Compound, System, Functional, Remark, Result
asymmetric 56° (-7 -3 2)/(-3 -1 6) boundary in a θ-CuAl2 bicrystal, -, DFT (r2SCAN), -, excess volume per area -0.02 Å; shortest Al-Al distance 2.47 Å; shortest Al-Cu distance 2.36 Å; shortest Cu-Cu distance 2.36 Å
"slab model of the antipolar orthorhombic Pbca ZrO2 (001) surface (free-standing, 6 cation layers)", "indexed on a 10.1 × 5.3 × 5.1 Å cell, bare", one-shot HSE06 on r2SCAN+rVV10 orbitals and geometries, not checked against measurements; the k-mesh can miss a band edge, "electron affinity (from the bulk band edge, mean of both faces) 2.39 eV"
"N-covered NiAl(110) at a coverage of 17.3 N atoms/nm², starting from the clean surface", "reaction 1/2 N2(g) → N(surface), 0.92 nm² cell", RPBE//r2SCAN+rVV10, "r2SCAN+rVV10 missed its lab check; a rebuilt layer, which a real surface needn't reach", mean reaction energy (from zero up to this coverage) 0.07 eV; mean reaction energy (from 13.0 per nm² up to this coverage) 0.38 eV
rutile TiO2 with 2 Al_Ti and 1 V_O per 8-f.u. cell, "lowest arrangement found, (110) film clamped to the lattice of MoO2, space group P1, the ideal rutile cell's axes a ≤ b", DFT-LDA, the same calculation in PBEsol on the r2SCAN+rVV10 structure missed its lab check, optical permittivity along a 5.33; optical permittivity along b 5.30; optical permittivity along c 6.49
InGaZnO4 (R3m) containing 3.1×10²¹ cm⁻³ of Sr_Zn defects (25% of Zn sites), "crystal with Ga and Zn in separate layers, periodic array of neutral dopants, at the undoped r2SCAN lattice, no spin-orbit coupling", HSE06 on r2SCAN geometries, not checked against measurements, "dopant scattering potential for electrons (rms matrix element times cell volume, between states 1.12 Å⁻¹ apart and 2.69 eV from the band edge) 39 eV Å³"
clean C54-TiSi2(001) surface, "reaction [C5H4N]* + MoO2Cl2 → Cl* + [C5H4N]MoO2Cl* at a full inhibitor layer of pyridine (bound by pyridine → C5H4N* + H*; 3.8 per nm²), 1.57 nm² cell, gas at 10 Pa", transition-state theory on optB88-vdW//r2SCAN+rVV10, "not checked against measurements; from a constrained structure, not a true saddle; the adsorbed precursor is ionized, so this holds only at about one per cell; the slab has a lower form; with estimated vibrations", log10 of the rate constant of the reaction from the adsorbed state in s⁻¹ (400 °C) 2.9
a-SiO2 with an OH site density of 4.1 sites/nm², "reaction O-H* + BuCCH → O-(BuCCH·H)* (BuCCH = 1-hexyne), 1.45 nm² cell, gas at 10 Pa", transition-state theory on rev-vdW-DF2//r2SCAN+rVV10, this method missed its lab check on sticking probabilities; one patch of a glass that a learned potential made; the slab has a lower form, "log10 of the net rate per site in s⁻¹, ignoring competing reactions (150 °C) -6.9; log10 of the net rate per site in s⁻¹, ignoring competing reactions (250 °C) -5.8; log10 of the net rate per site in s⁻¹, ignoring competing reactions (350 °C) -5.1; log10 of the net rate per site in s⁻¹, ignoring competing reactions (450 °C) -4.7"
"SiOCN glass (H atomic fraction 11%, model stoichiometry Si40O40N18C10H14)", "reaction Si-N + H2O → Si-OH + H-N of one molecule with one Si-N bond, at one 1.72 Å bond picked as typical, with the attacked Si bonded to 2 O and 2 N, and the leaving N to 3 Si at angles of 122° and 127° to the bond", transition-state theory on r2SCAN+rVV10, not checked against measurements; the glass is a bond-switching model; the attacked bond doesn't fully break; no tunnelling or back reaction, "log10 of the prefactor in s⁻¹ (including the zero-point term, 25 °C) 13.9; log10 of the rate constant in s⁻¹ (once the molecule is beside the bond, 400 °C) 0.3; log10 of the rate per bond in s⁻¹ (in equilibrium with the gas at 1 bar, 400 °C) -4.7; log10 of the prefactor in s⁻¹ (including the zero-point term, 400 °C) 12.9; log10 of the rate constant in s⁻¹ (once the molecule is beside the bond, 900 °C) 5.3; log10 of the rate per bond in s⁻¹ (in equilibrium with the gas at 1 bar, 900 °C) -0.5"